{"formula": "the gas-phase protolysis SiF(NH2)3 + NH3 → Si(NH2)4 + HF", "xc": "r2SCAN-D4//ωB97X-D3(BJ)", "enthalpy of reaction at 298 K [kJ/mol]": 97.3}
{"formula": "bimolecular gas-phase insertion step GeH2 + SiBr4 → GeH2BrSiBr3", "xc": "PBE0-D3(BJ)//ωB97X-D3(BJ)", "enthalpy of reaction at 298 K [kJ/mol]": -191.1}
{"formula": "the gas-phase protolysis Mo(CH2CHCH2)Cp(CO)2 + HBr → MoCpBr(CO)2 + CH3CHCH2", "xc": "ωB97M-V//ωB97X-D3(BJ)", "remark": "this method missed its lab check on transition metals' reaction enthalpies", "enthalpy of reaction at 298 K [kJ/mol]": 0.5, "Gibbs free energy of reaction at 100 °C and 1 bar [kJ/mol]": -20.3, "Gibbs free energy of reaction at 200 °C and 1 bar [kJ/mol]": -25.3, "Gibbs free energy of reaction at 300 °C and 1 bar [kJ/mol]": -30.2, "Gibbs free energy of reaction at 400 °C and 1 bar [kJ/mol]": -34.8}
{"formula": "gas-phase ligand-exchange reaction TaF5 + In(CH3)3 → Ta(CH3)F4 + In(CH3)2F", "xc": "PBE0-D3(BJ)//ωB97X-D3(BJ)", "remark": "not checked against measurements", "enthalpy of reaction at 298 K [kJ/mol]": 43.6}
{"formula": "gas-phase oxidative addition Rh(EtCp) + SiHCl3 → RhH(SiCl3)(EtCp)", "xc": "PBE0-D3(BJ)//ωB97X-D3(BJ)", "remark": "the same calculation in ωB97M-V missed its lab check on transition metals' reaction enthalpies; an atom bridges the metal and another atom in the product", "enthalpy of reaction at 298 K [kJ/mol]": -229.0}
{"formula": "abstraction reaction Cl + Co(acac)2 → HCl + Co(CH3C(O)CHC(CH2)O)(acac) (gas phase)", "case": "acac: acetylacetonate", "xc": "ωB97M-V//ωB97X-D3(BJ)", "remark": "this method missed its lab check on transition metals' reaction enthalpies", "enthalpy of reaction at 298 K [kJ/mol]": -37.2, "Gibbs free energy of reaction at 100 °C and 1 bar [kJ/mol]": -46.9, "Gibbs free energy of reaction at 200 °C and 1 bar [kJ/mol]": -50.0, "Gibbs free energy of reaction at 300 °C and 1 bar [kJ/mol]": -53.2, "Gibbs free energy of reaction at 400 °C and 1 bar [kJ/mol]": -56.4}
{"formula": "gas-phase ligand scrambling SiH2Br2 + SiH4 → 2 SiH3Br", "xc": "ωB97M-V//ωB97X-D3(BJ)", "remark": "not checked against measurements", "enthalpy of reaction at 298 K [kJ/mol]": 3.5, "Gibbs free energy of reaction at 100 °C and 1 bar [kJ/mol]": -0.5, "Gibbs free energy of reaction at 200 °C and 1 bar [kJ/mol]": -1.7, "Gibbs free energy of reaction at 300 °C and 1 bar [kJ/mol]": -2.9, "Gibbs free energy of reaction at 400 °C and 1 bar [kJ/mol]": -4.1}
{"formula": "gas-phase conversion of Ga(CH3)3 to Ga(CH3)2Br via protonolysis by HBr with release of CH4", "xc": "PW6B95-D3(BJ)//ωB97X-D3(BJ)", "enthalpy of reaction at 298 K [kJ/mol]": -166.4}
{"formula": "gas-phase conversion of TiBr4 to Ti(PH2)Br3 via protonolysis by PH3 with release of HBr", "xc": "PW6B95-D3(BJ)//ωB97X-D3(BJ)", "remark": "the same calculation in ωB97M-V missed its lab check on transition metals' reaction enthalpies", "enthalpy of reaction at 298 K [kJ/mol]": 117.7}
{"formula": "gas-phase reaction MoH2Cp2 + cyclo[NHSiH2NHSiH2] → MoH(NHSiH2NHSiH3)Cp2", "case": "second reactant: a molecular model of a silazane ring of two Si; surface modeled: silicon nitride", "xc": "PBE0-D3(BJ)//ωB97X-D3(BJ)", "remark": "not checked against measurements; a structure keeps a stray imaginary mode", "enthalpy of reaction at 298 K [kJ/mol]": -1.5}
{"formula": "protolytic ligand substitution of InCl3(g) with CH3C(O)OH(g) that produces In(CH3C(O)O)Cl2(g) and releases HCl(g)", "xc": "PBE0-D3(BJ)//ωB97X-D3(BJ)", "enthalpy of reaction at 298 K [kJ/mol]": -2.6}
{"formula": "the gas-phase abstraction Al(CH3CH(CH3)O)(CH3)2 + CF3 → Al(CH3C(CH3)O)(CH3)2 + CHF3", "xc": "CCSD(T)//ωB97X-D3(BJ)", "enthalpy of reaction at 298 K [kJ/mol]": -56.3}
{"formula": "the gas-phase protolysis SiCl3F + HF → SiCl2F2 + HCl", "xc": "PBE0-D3(BJ)//ωB97X-D3(BJ)", "enthalpy of reaction at 298 K [kJ/mol]": -47.3}
{"formula": "gas-phase oxidative addition Mo(CH2CHCH2)Cp(CO) + HI → MoH(CH2CHCH2)CpI(CO)", "xc": "PBE0-D3(BJ)//ωB97X-D3(BJ)", "remark": "the same calculation in ωB97M-V missed its lab check on transition metals' reaction enthalpies; the path may end in a higher isomer of the product", "enthalpy of reaction at 298 K [kJ/mol]": -157.7}
{"formula": "gas-phase reaction Ru(cyclo[CHCHCHCHN])(EtCp) + C6H5OH → Ru(OC6H5)(cyclo[CHCHCHCHN]) + EtCpH", "case": "second reactant: a molecular model of a phenolic hydroxyl; surface modeled: an oxidised carbon mask, or a resist; EtCpH: 1-ethylcyclopentadiene", "xc": "r2SCAN-D4//ωB97X-D3(BJ)", "remark": "not checked against measurements; the new group bends back onto the metal, which a surface may not allow", "enthalpy of reaction at 298 K [kJ/mol]": 215.7}
{"formula": "the gas-phase insertion IrCl3 + SiCl2 → Ir(SiCl3)Cl2", "xc": "PBE0-D3(BJ)//ωB97X-D3(BJ)", "remark": "the same calculation in ωB97M-V missed its lab check on transition metals' reaction enthalpies; strong spin-orbit coupling is left out", "enthalpy of reaction at 298 K [kJ/mol]": -324.1}
{"formula": "gas-phase ligand-exchange reaction IrCl3 + AlI3 → IrCl2I + AlClI2", "xc": "PBE0-D3(BJ)//ωB97X-D3(BJ)", "remark": "not checked against measurements; strong spin-orbit coupling is left out", "enthalpy of reaction at 298 K [kJ/mol]": -62.3}
{"formula": "gas-phase ligand-exchange reaction Nb(CH3O)5 + Zn(C2H5)2 → Nb(C2H5)(CH3O)4 + Zn(C2H5)(CH3O)", "xc": "PW6B95-D3(BJ)//ωB97X-D3(BJ)", "remark": "not checked against measurements", "enthalpy of reaction at 298 K [kJ/mol]": 65.9}
{"formula": "gas-phase reaction of PtCl2(CO)2 with PH3 giving the oxidative-addition product PtH(PH2)Cl2(CO)2", "xc": "PBE0-D3(BJ)//ωB97X-D3(BJ)", "remark": "the same calculation in ωB97M-V missed its lab check on transition metals' reaction enthalpies", "enthalpy of reaction at 298 K [kJ/mol]": 79.4}
{"formula": "gas-phase abstraction Rh(EtCp)(CO)2 + Cl → Rh(cyclo[C(CHCH3)CHCHCHCH])(CO)2 + HCl", "xc": "PW6B95-D3(BJ)//ωB97X-D3(BJ)", "remark": "the same calculation in ωB97M-V missed its lab check on transition metals' reaction enthalpies", "enthalpy of reaction at 298 K [kJ/mol]": -72.0}
{"formula": "the gas-phase protolysis Ta(CH3O)4(NH2) + NH3 → Ta(CH3O)3(NH2)2 + CH3OH", "xc": "r2SCAN-D4//ωB97X-D3(BJ)", "remark": "the same calculation in ωB97M-V missed its lab check on transition metals' reaction enthalpies", "enthalpy of reaction at 298 K [kJ/mol]": 53.2}
{"formula": "the gas-phase protolysis B(CH3)2(OCH3) + CH3OH → B(CH3)(OCH3)2 + CH4", "xc": "PW6B95-D3(BJ)//ωB97X-D3(BJ)", "enthalpy of reaction at 298 K [kJ/mol]": -139.3}
{"formula": "addition reaction WOF4 + HF → W(OH)F5 in the gas phase", "xc": "PBE0-D3(BJ)//ωB97X-D3(BJ)", "remark": "not checked against measurements", "enthalpy of reaction at 298 K [kJ/mol]": -40.7}
{"formula": "gas-phase reaction of Pt(CH2CHCH2)2 with HBr giving the oxidative-addition product PtH(CH2CHCH2)2Br", "xc": "r2SCAN-D4//ωB97X-D3(BJ)", "remark": "the same calculation in ωB97M-V missed its lab check on transition metals' reaction enthalpies; the path may end in a higher isomer of the product", "enthalpy of reaction at 298 K [kJ/mol]": -22.1}